DFT results

Sn₈Ni₇ (P2/m), Snᵢ⁰ center, supercell of 30 atoms by DFT-r2SCAN -> greatest distance moved by any host atom 2.252 Å
ordered CdSe₀.₅S₀.₅ (Pmc2₁) by mBJ -> directionally averaged hole effective mass (harmonic mean) 0.572 m0
NbIr8 (I4/mmm), (110) surface, 11.6 Å film by HISS -> electronic DOS in a window of about ±0.2 eV centered on the Fermi energy 0.742 states/eV per atom
TiCa₆O₈ (Fm3̄m), N_O center (5-fold site), with 6.25% nitrogen by MS-PBEl (remark: doubtful: the cells may be in different spin or electronic states, so their differences needn't come from the stated change) -> maximum local spin moment 0.489 μ_B
CdK₂GeSe₄(001) surface (I4̄2m), 16.9 Å slab by DFT-HSE06 -> calculated lowest direct bandgap 0.599 eV
BSiPN₄ (R3), Si_P⁰ center, supercell of 49 atoms by DFT-r2SCAN -> average outward displacement of the defect's nearest neighbors 0.070 Å, greatest distance moved by any host atom 0.118 Å
HgIn₄Te₃ (P2/c), V_In⁰ center (next to 2 Hg and 4 Te), supercell of 32 atoms by DFT-r2SCAN -> electronic DOS in a window of about ±0.4 eV centered on the Fermi energy 0.346 states/eV per atom
Sc₆As₂Te₃Se (C2/m), V_Sc⁰ center (next to 2 As, 1 Se and 3 Te), supercell of 36 atoms by DFT-HSE06 -> electronic DOS in a window of about ±0.4 eV centered on the Fermi energy 0.359 states/eV per atom
RuCrNb₂N₂ (P4mm), Ru_Cr⁰ center, supercell of 24 atoms by OFR2 -> electronic DOS in a window of about ±0.4 eV centered on the Fermi energy 0.686 states/eV per atom
Ge3N4 (I41/amd), Nb substituting for Ge (4-fold site), 1 in 12 by DFT (LDA) (remark: doubtful: it includes the strain energy of another functional's geometry) -> substitution energy -0.8 eV
CoIrSrO₆(112̄0) surface (P312), 10.1 Å slab by DFT (LDA) -> magnetic moment per atom 0.1 μ_B/atom
TaNbN2 (P321), neutral Ta-on-Nb antisite (6-fold site), 36-atom cell by DFT-r2SCAN -> average outward displacement of the defect's nearest neighbors -0.013 Å, greatest distance moved by any host atom 0.013 Å
CsZnAs (C2/m), Si substituting for As, 1 in 12 by DFT-PBEsol (remark: doubtful) -> total magnetic moment per cell 0.186 μ_B, maximum local spin moment 0.016 μ_B
Ca5Ir3O12 (P-62m), Pb substituting for Ir, 1 in 6 by optB88-vdW (remark: doubtful: it includes the strain energy of another functional's geometry) -> substitution energy 0.2 eV
BaLi₂SiSTe₃ (Cm) by DFT-r2SCAN -> S-wave velocity of the polycrystalline material 1.855 km s⁻¹, Debye temperature from elastic constants 199.2 K
Th3P4-type La₃Se₄, Br_Se center, site fraction 1/16 by DFT-PBEsol -> electronic DOS in a window of about ±0.4 eV centered on the Fermi energy 0.685 states/eV per atom
GaIn₅TeSe₅ (Cm), 2D sheet, layer number N = 1 by rVV10 -> heat of formation -0.4 eV atom⁻¹
YCoGa (P-62m) by DFT-PBEsol -> heat of formation -0.5 eV atom⁻¹
GaMg₂Ca₃ (C2/m), Al_Ga center, site fraction 1/6 by PET-OMAD-S (machine-learned potential) -> substitution energy 0.5 eV
AuRuTa (I4mm) by MACE-MPA-0 (machine-learned potential) -> volume 16 Å³/atom
Sc3Se2S (Immm) by DFT-HSE06 -> calculated E_gap 0.0 eV
Pd3AgO6 (Cmmm) by MACE-MPA-0 (machine-learned potential) -> Debye temperature from elastic constants 379.0 K
InGeS3 (P-31m), sheet, 2 layers by HISS -> calculated lowest direct bandgap 3.327 eV
L12 Cu₃Au (Pm3̄m), Co_Cu center, site fraction 1/24 by DFT-r2SCAN -> lattice parameter along the a axis 3.738 Å, average distance from the dopant site to its 12 nearest neighbors 2.645 Å, per-atom volume change ΔV/V0 0.133 %
Bi₂IrLiO₆ (R3), Sb_Bi center (site 2 of 2), site fraction 1/6 by DFT-r2SCAN (remark: doubtful) -> substitution energy -0.1 eV
CoO₂ (cobalt(IV) oxide), Ni_Co center in a sheet, site fraction 1/12 by BEEF-vdW (remark: doubtful: it includes the strain energy of another functional's geometry) -> substitution energy 0.5 eV
Al₂AgLiSe₄ (I4̄) by DFT-PBEsol -> static dielectric constant ε0 8
SnTa, thin (001)-oriented layer, about 11 Å thick, with gallium in place of the outermost tin by TM -> electronic DOS in a window of about ±0.2 eV centered on the Fermi energy 0.585 states/eV per atom
Cu₂RuSc₈ (P1̄), V_Sc⁰ center (next to 1 Cu and 1 Ru), supercell of 33 atoms by DFT-r2SCAN (remark: doubtful: a label or description may not fit the structure that was computed) -> electronic DOS in a window of about ±0.4 eV centered on the Fermi energy 0.825 states/eV per atom
SnMgRb₂Te₄ (I4̄2m) by DFT-HSE06 -> heat of formation -0.9 eV atom⁻¹
Zr2IrCo (P4/mmm), Sc substituting for Zr, 1 in 16 by DFT-PBEsol (remark: not the ground state) -> substitution energy -0.4 eV
InGa2Al4N7 (R3m), neutral Al vacancy (site 4 of 4), 42-atom cell by DFT-PBEsol (remark: doubtful: the moment doesn't fit the electron count, so bands are partly filled on this k-mesh) -> total magnetic moment per cell 2.125 μ_B, maximum local spin moment 0.559 μ_B